Calculated properties

We ran r2SCAN meta-GGA on Ni5PTe2 (I4/mmm) (remark: doubtful: it includes the strain energy of another functional's geometry) and found that its formation energy is -0.26 eV atom⁻¹.
We ran DFT-LDA on LaAgCu4 (F-43m) and found that its formation energy is -0.16 eV atom⁻¹.
We ran optB88-vdW on ordered TiGe0.5Si1.5 (C2) (remark: doubtful: it includes the strain energy of another functional's geometry) and found that its formation energy is -0.36 eV atom⁻¹.
When Rb2ZrClI4Br (I4mm) is calculated with r2SCAN meta-GGA, the formation energy is -1.76 eV atom⁻¹.
When Y4Au3Li (P4/mmm) is calculated with vdW-DF3-opt1, the formation energy is -0.67 eV atom⁻¹.
We ran WC on InBiO4 (Cmcm) and found that its formation energy is -0.88 eV atom⁻¹.
When BaPbMo2O6 (Fm-3m) is calculated with HSE06 hybrid DFT, the formation energy is -1.87 eV atom⁻¹.
When Zr3Cu4Ge2 (P-62m) is calculated with PET-MAD-S 1.6 (machine-learned potential), the formation energy is -0.54 eV atom⁻¹.
When Rh3Ge2 (P-3m1) is calculated with RPA@r2SCAN (remark: doubtful: it includes the strain energy of another functional's geometry), the formation energy is -0.45 eV atom⁻¹.
When Sr2SnS4 (Ama2) is calculated with r2SCAN+SOC, the formation energy is -1.65 eV atom⁻¹.
We ran DFT (PBEsol) on Ga2Al4P3Sb3 (P-4m2) and found that its formation energy is -0.25 eV atom⁻¹.
When Hf2ZnN (Cmcm) is calculated with HSE06 hybrid DFT, the formation energy is -1.03 eV atom⁻¹.